1. Ta4NiAl (P4/mcc), Ga substituting for Al, 1 in 4: hybrid DFT (HSE06) D(E) averaged from about 0.4 eV below to about 0.4 eV above EF 0.485 states/eV per atom
2. Rh₄ZnGe₂ (P4/mmm, #123), substitutional In impurity at the Zn site (InZn), 1/4 substitution: BEEF-vdW D(E) averaged from about 0.4 eV below to about 0.4 eV above EF 0.338 states/eV per atom